Calculated properties

the reaction NbF2* → NbF* + F* on Si-terminated NbSi2(10-12) / rev-vdW-DF2 (remark: the saddle has no imaginary mode on a rigid slab) / Nb-F separation at the saddle point for the dissociating bond: 3.17 Å / net adsorbate charge at the transition state from Bader analysis: -0.07 e / ZPE(TS) − ZPE(reactant state): -0.01 eV